First-principles data

According to DFT (r2SCAN), Nb₃S₄ in P6₃/m, hexagonal has a net magnetic moment of 0.00 μB/atom.

According to DFT (PBE), Ag₂MnF₆ in P3̄m1, trigonal has a net magnetic moment of 0.00 μB/atom.

At the r2SCAN+rVV10 level, K3BeH5 in P63mc shows a net magnetic moment of 0.00 μB/atom.

At the DFT (r2SCAN) level, NaVMoO6 in Cm shows a net magnetic moment of 0.00 μB/atom.

At the DFT (r2SCAN) level, CsMoF₄ in P1, triclinic shows a net magnetic moment of 0.00 μB/atom.

According to r2SCAN+rVV10, TlCuO in P4/nmm has a net magnetic moment of 0.00 μB/atom.

According to DFT (PBE), B2 iron rhodium in Pm3̄m, cubic has a net magnetic moment of 0.00 μB/atom. Measurements on it find a saturation moment per atom of 1.85 μB (CsCl-type, polycrystal, 52.0 at.% Rh; high-temperature ferromagnetic phase, extrapolated to 0 K, magnetization).

At the DFT (r2SCAN) level, ScMgSi in P6̄2m, hexagonal shows a net magnetic moment of 0.29 μB/atom.

According to DFT (r2SCAN), CsAgS in P2₁3, cubic has a net magnetic moment of 0.00 μB/atom.

At the r2SCAN+rVV10 level, sodium aurate in C2/m, monoclinic shows a net magnetic moment of 0.00 μB/atom.

At the r2SCAN+U level, KCrOCl₄ in I4, tetragonal shows a net magnetic moment of 0.14 μB/atom.

At the DFT (PBE) level, Li₂AuBi in F4̄3m, cubic shows a net magnetic moment of 0.00 μB/atom.

According to DFT (PBE), ThCr2Si2-type KNi2Se2 in I4/mmm has a net magnetic moment of 0.00 μB/atom.

According to r2SCAN+rVV10, Zn₂ThSe₄ in Cccm, orthorhombic has a net magnetic moment of 0.00 μB/atom.

According to r2SCAN+rVV10, ruthenium tetraphosphide in C2/c, monoclinic has a net magnetic moment of 0.00 μB/atom.

At the DFT (r2SCAN) level, LaC₆ in P6₃/mmc, hexagonal shows a net magnetic moment of 0.00 μB/atom.